Compound	Symmetry	System	Functional	Remark	Formation energy E_f [eV]
HfZr2SiO8	I-4	neutral Zr vacancy (4-fold site), 24-atom cell, from the pure elements	MACE-MPA-0 (machine-learned potential)	-	15.01
C15 ZrNi2	-	neutral nickel on the zirconium site (Ni_Zr), supercell size: 24 atoms, chemical potential limit: Ni-rich	MACE-MPA-0 (machine-learned potential)	-	-1.40
W6MoN7	Cm	neutral N vacancy (site 5 of 7), 42-atom cell, from the pure elements	SevenNet-0 (machine-learned potential)	-	0.91
GaAl4Sb5	R3m	neutral gallium interstitial (Ga_i), 40-atom supercell, referenced to the pure elements	DFT (LDA)	doubtful: it includes the strain energy of another functional's geometry	1.40
Ni2B	I4/mcm	neutral boron vacancy (V_B), supercell size: 24 atoms, chemical potential limit: B-rich	SevenNet-l3i5 (machine-learned potential)	-	1.06
cubic Laves phase ZrMo2	-	neutral molybdenum vacancy (V_Mo), supercell size: 24 atoms, chemical potential limit: Mo-rich	PET-OMAD-S (machine-learned potential)	-	2.87
Hf4SeS3Te4	-	neutral Se-on-Te antisite (site 1 of 2) in a sheet, 36-atom cell, from the pure elements	DFT (r2SCAN)	doubtful: it includes the strain energy of another functional's geometry	-0.98
Mg2ZnO3	Immm	neutral oxygen vacancy (V_O) (site 2 of 2), 30-atom supercell under +1.5% (001) biaxial strain ({110} of the parent cubic lattice), pure-element chemical potentials	PBE+D3(BJ)	doubtful: it includes the strain energy of another functional's geometry	6.04
TiNb4CN4	C2/m	neutral carbon interstitial (C_i), 30-atom supercell, referenced to the pure elements	DFT (PBEsol)	-	4.36
Ga3AsSb2	I-4m2	neutral lithium in an interstitial position (Li_i), 30-atom supercell, referenced to the pure elements	DFT (r2SCAN)	doubtful	-0.32
Ge5SiN8	Pm	neutral hydrogen in an interstitial position (H_i), 28-atom supercell, referenced to the pure elements	DFT (PBE)	-	2.11
Ga2S2Te	I41md	neutral tellurium on the sulfur site (Te_S), 30-atom supercell, referenced to the pure elements	DFT (LDA)	doubtful: it includes the strain energy of another functional's geometry	1.00
Mo4S3Se3Te2	Pm	neutral Te vacancy (site 2 of 2), 24-atom cell, from the pure elements	rSCAN	doubtful: it includes the strain energy of another functional's geometry	1.92
Nb2InC MAX phase	P63/mmc	neutral Nb vacancy, 32-atom cell, from the pure elements	DFT (PBE)	-	3.14
Hf2TiS6	-	neutral hafnium on the titanium site (Hf_Ti) in a sheet, 36-atom supercell, referenced to the pure elements	revPBE	doubtful: it includes the strain energy of another functional's geometry	-0.81
TiHfCN	R3m	neutral hafnium vacancy (V_Hf), 28-atom supercell, referenced to the pure elements	MACE-MPA-0 (machine-learned potential)	-	5.19